Crystal	Symmetry	System	expt.	Method	Remark	Result
tetragonal MgGeN2 (magnesium germanium nitride)	I-42d	(110) surface, d_slab = 6.6 Å	-	r2SCAN meta-GGA	-	electron affinity χ 3.3 eV
orthorhombic Ba2BiInSe5	Cmc2_1	Ti(Bi), dopant: Ti, 16.7%	undoped Ba2BiInSe5 (Cmc21): band gap 1.4 eV	DFT (PBEsol)	doubtful: the moment doesn't fit the electron count, so bands are partly filled on this k-mesh	calculated largest eigenvalue gap in the neighborhood of the Fermi level 1.053 eV; calculated E_gap (HOMO-LUMO) 0.000 eV
monoclinic Cs4HClBr2	P2/m	I(Br) (site 2 of 2), substitution level 1/8	-	HSE06 hybrid DFT	-	substitution energy E_sub 0.5 eV
tetragonal CuCd6InO8	P-42m	V(O)× (next to 3 Cd and 1 In), 32-atom supercell	-	DFT (PBEsol)	doubtful: it relaxed to a cell whose proportions differ from the given one's by over 8%	average DOS within approximately ±0.4 eV of the Fermi level 0.371 states/eV per atom; cell spin magnetic moment 0.097 μ_B; maximum spin magnetic moment on a single atom 0.231 μ_B
Ca2Cu4ZnGe3	P-4m2	Al substituting for Zn, 1 in 4	-	HSE06 hybrid DFT	-	average DOS within approximately ±0.4 eV of the Fermi level 0.324 states/eV per atom
trigonal Pt2Ag	P-3m1	(0001) surface, d_slab = 14.0 Å	-	optB88-vdW	doubtful: it includes the strain energy of another functional's geometry	surface energy per unit area 1.3 J/m^2
tetragonal Ti5Ru4Pd	P4/mmm	-	-	HSE06 hybrid DFT	-	calculated VBM–CBM gap 0.0 eV
orthorhombic Ru4Ni	Immm	(001) surface, d_slab = 13.1 Å	-	DFT-LDA	doubtful: it includes the strain energy of another functional's geometry	surface energy per unit area 3.2 J/m^2